First-principles data

cubic CoSe2
functional: DFT (PBEsol)
density of states within about 0.4 eV of the Fermi level: 0.716 states/eV per atom
largest spin moment on one atom: 0.014 μB
spin polarisation near the Fermi level: 0.17 %

KCoSe2 (C2/c, #15)
functional: DFT (PBEsol)
remark: not the ground state
largest spin moment on one atom: 0.681 μB